compound	case	functional	remark	energy relative to the bulk rutile (P42/mnm) phase and free NH3 and H2O at 0 K [meV per cation]	ΔE_bulk of the parent crystal vs. rutile (P42/mnm) [meV per cation]
brookite TiO2(001) (Pbca, free-standing slab, 6 cation layers)	top and bottom surfaces each with 2 O swapped for as many NH per 50 Å², Miller indices of the 9.2 × 5.4 × 5.1 Å cell	LDA on r2SCAN+rVV10 geometries	not checked against measurements; these methods wrongly put other TiO2 phases below rutile	445.6	-31.7